First-principles data

According to r2SCAN, an added P atom in RhSi in No. 62 (in a Si site, the original Si pushed off it) (remark: may depend on the cell's size; probably only metastable against splitting into two defects) has a P offset from the closest perfect-lattice Si site of 0.22 Å.